* bare (101)-oriented anatase TiO2 substrate, ordered monolayer of the carboxylic acid C12H24O3 (R-COOH → RCOO* + H*, R = 11-hydroxyundecyl, H* on a surface anion), surface density 5.17 molecules per nm², 2 in each cell: r2SCAN+rVV10 on rev-vdW-DF2 geometries (remark: this kind of calculation missed its lab check; such changes were mostly too negative) coating-induced work function change Δφ from the vacuum level shift under flat-band conditions -0.06 eV